Fr2CaZn3F12 [R-3m] by r²SCAN -> formation energy -2.7 eV/atom
K3Sc3ZrSe8 [No. 166] by r²SCAN+rVV10 -> formation energy -1.8 eV/atom
RbKPbF6 [P-31c] by r²SCAN -> formation energy -2.6 eV/atom
CaGdAgF6 [No. 174] by r²SCAN -> formation energy -3.6 eV/atom
Ba8ZnGe2 [No. 12] by r²SCAN -> formation energy -0.3 eV/atom
MgZrZn [No. 107] by r²SCAN -> formation energy -0.1 eV/atom
Y8Te3Se3S [No. 166] by r²SCAN+rVV10 -> formation energy -1.7 eV/atom
Ce2Ni12P7 [P-6] by r²SCAN -> formation energy -0.8 eV/atom
SrNp4O12 [No. 12] by r²SCAN+U -> formation energy -3.1 eV/atom
ordered Rb1.5Na0.5PuSe3 [No. 12] by r²SCAN+rVV10 -> formation energy -1.6 eV/atom
YMg5Rh [No. 63] by r²SCAN -> formation energy -0.3 eV/atom
Fr2WI6 [No. 225] by r²SCAN+U+rVV10 -> formation energy -0.9 eV/atom
Ag3Sn4 [No. 12] by r²SCAN -> formation energy 0.1 eV/atom
V3B3C [No. 63] by r²SCAN -> formation energy -0.8 eV/atom
C14H10N2O5 [No. 4] by r²SCAN+rVV10 -> formation energy -0.2 eV/atom
K2TlNpSe4 [No. 10] by r²SCAN+rVV10 -> formation energy -1.3 eV/atom
La3NiSi2 [No. 62] by r²SCAN -> formation energy -0.7 eV/atom
Hf4AlC2Te [No. 187] by r²SCAN -> formation energy -0.8 eV/atom
NaBi3O4At2 [No. 38] by r²SCAN -> formation energy -1.2 eV/atom
CsBiSnTe3 [No. 11] by r²SCAN+rVV10 -> formation energy -0.6 eV/atom
CsAg2OsBr8 [No. 2] by r²SCAN+rVV10 -> formation energy -0.6 eV/atom
Cr3RhIr2 [No. 74] by r²SCAN -> formation energy -0.2 eV/atom
Hf5TaSi4 [P4/m] by r²SCAN -> formation energy -0.8 eV/atom
celsian-type BaAl2Ge2O8 by r²SCAN -> formation energy -2.7 eV/atom